DFT results

r2SCAN with HSE06 band edges run on β-Si3N4 (P63/m), Si-site Li (remark: an unsure finite-size correction) finished: ZPL of the conduction-band-to-defect transition (initial charge state -2) = 3.33 eV, Franck–Condon shift for electron capture at charge -2 = 0.87 eV, mean phonon energy E_ph for capture of an electron by the -2 charge state = 97 meV, Huang–Rhys factor S (lower bound, electron capture, q = -2) = 8.9, configuration-coordinate crossing-point barrier for electron capture by the -2 charge state = 1.75 eV, full width at half maximum of the emission band at 300 K for electron capture at charge -2 = 0.70 eV
DD-RSH-CAM run on Hf1 O4 Zr1 (Cmmm), Zr-site B (remark: this method missed its lab check on levels) finished: ZPL of the conduction-band-to-defect transition (initial charge state 0) = 4.56 eV, Franck–Condon shift for electron capture at charge 0 = 1.86 eV, mean phonon energy E_ph for capture of an electron by the 0 charge state = 57 meV, Huang–Rhys factor S (lower bound, electron capture, q = 0) = 32.8, configuration-coordinate crossing-point barrier for electron capture by the 0 charge state = 0.98 eV, peak emission energy E_em for electron capture at charge 0 (if radiative) = 2.70 eV
r2SCAN with HSE06 band edges run on Hf1 O2 (Pca21), Hf-site Cu (remark: this method missed its lab check on levels) finished: zero-phonon line energy E_ZPL for capture of a hole by the defect with charge -3 = 3.85 eV, lattice reorganization energy λ (h⁺ capture, initial q = -3) = 1.55 eV, average phonon energy for hole capture in charge state -3 = 43 meV, S (Huang–Rhys, lower bound) for h⁺ capture at q = -3 = 36.1, ΔE_b (classical, nonradiative hole capture, q = -3) = 0.85 eV, emission linewidth at 300 K for hole capture by the -3 charge state = 0.74 eV
DD-RSH-CAM run on cubic CaF2, Ca-site Hf finished: zero-phonon line energy E_ZPL for capture of a hole by the defect with charge +1 = 9.80 eV, lattice reorganization energy λ (h⁺ capture, initial q = +1) = 1.67 eV, average phonon energy for hole capture in charge state +1 = 57 meV, S (Huang–Rhys, lower bound) for h⁺ capture at q = +1 = 29.4, ΔE_b (classical, nonradiative hole capture, q = +1) = 9.87 eV, peak photon energy emitted if hole capture by the +1 charge state is radiative = 8.12 eV
r2SCAN with HSE06 band edges run on Al7 In1 N8 (Cm), Al-site Sb, ordered compound, not a random alloy, Wyckoff site 2a, 4 × N at d_avg = 1.91 Å finished: zero-phonon line energy E_ZPL for capture of a hole by the defect with charge +1 = 2.67 eV, lattice reorganization energy λ (h⁺ capture, initial q = +1) = 1.01 eV, average phonon energy for hole capture in charge state +1 = 70 meV, S (Huang–Rhys, lower bound) for h⁺ capture at q = +1 = 14.3, ΔE_b (classical, nonradiative hole capture, q = +1) = 0.69 eV, emission linewidth at 300 K for hole capture by the +1 charge state = 0.67 eV
r2SCAN with HSE06 band edges run on zinc-blende ZnSe (F-43m), Co in an interstitial position (remark: a lower state may be missing) finished: ZPL of the conduction-band-to-defect transition (initial charge state +2) = 2.00 eV, Franck–Condon shift for electron capture at charge +2 = 0.58 eV, full width at half maximum of the emission band at 300 K for electron capture at charge +2 = 0.41 eV
r2SCAN with HSE06 band edges run on 3C-SiC (F-43m), interstitial B (remark: a lower state may be missing; an unsure finite-size correction) finished: zero-phonon line energy E_ZPL for capture of a hole by the defect with charge +2 = 1.39 eV, lattice reorganization energy λ (h⁺ capture, initial q = +2) = 0.74 eV, average phonon energy for hole capture in charge state +2 = 68 meV, S (Huang–Rhys, lower bound) for h⁺ capture at q = +2 = 10.9, ΔE_b (classical, nonradiative hole capture, q = +2) = 0.14 eV, emission linewidth at 300 K for hole capture by the +2 charge state = 0.57 eV
HSE06 run on O2 Zr1 (Pca21), Li in an interstitial position (remark: the carriers may be the host's own; a lower state may be missing; this method missed its lab check on levels) finished: zero-phonon line energy E_ZPL for capture of a hole by the defect with charge 0 = 4.98 eV, lattice reorganization energy λ (h⁺ capture, initial q = 0) = 1.07 eV, average phonon energy for hole capture in charge state 0 = 63 meV, S (Huang–Rhys, lower bound) for h⁺ capture at q = 0 = 17.0, ΔE_b (classical, nonradiative hole capture, q = 0) = 3.56 eV, peak photon energy emitted if hole capture by the 0 charge state is radiative = 3.91 eV
DD-RSH-CAM run on HfSiO4 (I41/amd), interstitial Mo (remark: a lower state may be missing; this method missed its lab check on levels) finished: ZPL of the conduction-band-to-defect transition (initial charge state +3) = 4.68 eV, Franck–Condon shift for electron capture at charge +3 = 1.08 eV, mean phonon energy E_ph for capture of an electron by the +3 charge state = 79 meV, Huang–Rhys factor S (lower bound, electron capture, q = +3) = 13.6, configuration-coordinate crossing-point barrier for electron capture by the +3 charge state = 2.99 eV, peak emission energy E_em for electron capture at charge +3 (if radiative) = 3.60 eV
HSE06 run on 2H-MoS2, Mo-site In (remark: a lower state may be missing; not checked against measurements) finished: ZPL of the conduction-band-to-defect transition (initial charge state 0) = 1.03 eV, Franck–Condon shift for electron capture at charge 0 = 0.01 eV, peak emission energy E_em for electron capture at charge 0 (if radiative) = 1.01 eV, full width at half maximum of the emission band at 300 K for electron capture at charge 0 = 0.06 eV
DD-RSH-CAM run on wurtzite BeO, Be-site In (remark: a charge may not be stable; this method missed its lab check on levels) finished: zero-phonon line energy E_ZPL for capture of a hole by the defect with charge 0 = 7.96 eV, lattice reorganization energy λ (h⁺ capture, initial q = 0) = 1.36 eV, average phonon energy for hole capture in charge state 0 = 100 meV, S (Huang–Rhys, lower bound) for h⁺ capture at q = 0 = 13.5, ΔE_b (classical, nonradiative hole capture, q = 0) = 8.03 eV, peak photon energy emitted if hole capture by the 0 charge state is radiative = 6.60 eV
r2SCAN+rVV10 with HSE06 band edges run on zinc-blende AlSb, Al-site Ti (remark: this method missed its lab check on levels) finished: zero-phonon line energy E_ZPL for capture of a hole by the defect with charge -1 = 1.10 eV
HSE06 run on wurtzite ZnO, O-site N (remark: not checked against measurements) finished: zero-phonon line energy E_ZPL for capture of a hole by the defect with charge -1 = 1.37 eV, lattice reorganization energy λ (h⁺ capture, initial q = -1) = 0.63 eV, average phonon energy for hole capture in charge state -1 = 53 meV, S (Huang–Rhys, lower bound) for h⁺ capture at q = -1 = 11.9, ΔE_b (classical, nonradiative hole capture, q = -1) = 0.22 eV, peak photon energy emitted if hole capture by the -1 charge state is radiative = 0.74 eV
DD-RSH-CAM run on 2H-WSe2 (P63/mmc), W-site Rh finished: zero-phonon line energy E_ZPL for capture of a hole by the defect with charge -1 = 0.79 eV, lattice reorganization energy λ (h⁺ capture, initial q = -1) = 0.11 eV, average phonon energy for hole capture in charge state -1 = 16 meV, ΔE_b (classical, nonradiative hole capture, q = -1) = 1.01 eV, peak photon energy emitted if hole capture by the -1 charge state is radiative = 0.68 eV, emission linewidth at 300 K for hole capture by the -1 charge state = 0.18 eV
r2SCAN with HSE06 band edges run on ZB GaAs, Ga-site Ti (remark: this method missed its lab check on levels) finished: ZPL of the conduction-band-to-defect transition (initial charge state +1) = 0.80 eV, Franck–Condon shift for electron capture at charge +1 = 0.12 eV, mean phonon energy E_ph for capture of an electron by the +1 charge state = 27 meV, Huang–Rhys factor S (lower bound, electron capture, q = +1) = 4.4, configuration-coordinate crossing-point barrier for electron capture by the +1 charge state = 0.98 eV, full width at half maximum of the emission band at 300 K for electron capture at charge +1 = 0.19 eV
DD-RSH-CAM run on wurtzite GaN (P63mc), O in an interstitial position (remark: a lower state may be missing; this method missed its lab check on levels) finished: ZPL of the conduction-band-to-defect transition (initial charge state +1) = 2.02 eV, Franck–Condon shift for electron capture at charge +1 = 0.99 eV, mean phonon energy E_ph for capture of an electron by the +1 charge state = 77 meV, Huang–Rhys factor S (lower bound, electron capture, q = +1) = 13.0, configuration-coordinate crossing-point barrier for electron capture by the +1 charge state = 0.26 eV, peak emission energy E_em for electron capture at charge +1 (if radiative) = 1.02 eV
HSE06 run on C (Fd-3m), Ce on C's site (remark: not converged with the cell's size; not checked against measurements) finished: ZPL of the conduction-band-to-defect transition (initial charge state +1) = 3.95 eV, Franck–Condon shift for electron capture at charge +1 = 0.48 eV, mean phonon energy E_ph for capture of an electron by the +1 charge state = 65 meV, Huang–Rhys factor S (lower bound, electron capture, q = +1) = 7.4, configuration-coordinate crossing-point barrier for electron capture by the +1 charge state = 6.34 eV, peak emission energy E_em for electron capture at charge +1 (if radiative) = 3.47 eV
r2SCAN with HSE06 band edges run on C1 N4 Si2 (Aea2), N-site Cl, substitutional site 8b, coordination number 1 with C ligands, mean bond length at the site 1.21 Å finished: ZPL of the conduction-band-to-defect transition (initial charge state +2) = 5.00 eV, Franck–Condon shift for electron capture at charge +2 = 2.94 eV, mean phonon energy E_ph for capture of an electron by the +2 charge state = 61 meV, configuration-coordinate crossing-point barrier for electron capture by the +2 charge state = 0.36 eV, full width at half maximum of the emission band at 300 K for electron capture at charge +2 = 1.10 eV
HSE06 run on h-BN, Zn in an interstitial position (remark: a lower state may be missing; this method missed its lab check on levels) finished: zero-phonon line energy E_ZPL for capture of a hole by the defect with charge 0 = 2.97 eV, lattice reorganization energy λ (h⁺ capture, initial q = 0) = 0.66 eV, average phonon energy for hole capture in charge state 0 = 78 meV, S (Huang–Rhys, lower bound) for h⁺ capture at q = 0 = 8.5, ΔE_b (classical, nonradiative hole capture, q = 0) = 2.00 eV, peak photon energy emitted if hole capture by the 0 charge state is radiative = 2.31 eV
DD-RSH-CAM run on anatase TiO2, Ru in an interstitial position (remark: a lower state may be missing; the guest may have taken a host atom's site; this method missed its lab check on levels) finished: ZPL of the conduction-band-to-defect transition (initial charge state +5) = 2.59 eV, Franck–Condon shift for electron capture at charge +5 = 0.84 eV, mean phonon energy E_ph for capture of an electron by the +5 charge state = 87 meV, Huang–Rhys factor S (lower bound, electron capture, q = +5) = 9.7, configuration-coordinate crossing-point barrier for electron capture by the +5 charge state = 0.91 eV, peak emission energy E_em for electron capture at charge +5 (if radiative) = 1.75 eV
r2SCAN+rVV10 with HSE06 band edges run on α-GeTe (R3m), Nb on Ge's site (remark: a charge may not be stable; this method missed its lab check on levels) finished: ZPL of the conduction-band-to-defect transition (initial charge state +1) = 0.50 eV, Franck–Condon shift for electron capture at charge +1 = 0.10 eV, full width at half maximum of the emission band at 300 K for electron capture at charge +1 = 0.17 eV
DD-RSH-CAM run on tungstenite (WS2) (P63/mmc), W-site Ba (remark: not converged with the cell's size) finished: zero-phonon line energy E_ZPL for capture of a hole by the defect with charge -2 = 1.20 eV
r2SCAN with HSE06 band edges run on zinc-blende GeSi (F-43m), Pd on Ge's site finished: zero-phonon line energy E_ZPL for capture of a hole by the defect with charge -1 = 0.70 eV
r2SCAN with HSE06 band edges run on Al7 N8 Sc1 (Cm), Al-site As, ordered compound, not a random alloy, Wyckoff site 2a, 4 × N at d_avg = 1.91 Å finished: zero-phonon line energy E_ZPL for capture of a hole by the defect with charge 0 = 2.78 eV, lattice reorganization energy λ (h⁺ capture, initial q = 0) = 0.78 eV, average phonon energy for hole capture in charge state 0 = 69 meV, S (Huang–Rhys, lower bound) for h⁺ capture at q = 0 = 11.3, ΔE_b (classical, nonradiative hole capture, q = 0) = 1.29 eV, emission linewidth at 300 K for hole capture by the 0 charge state = 0.58 eV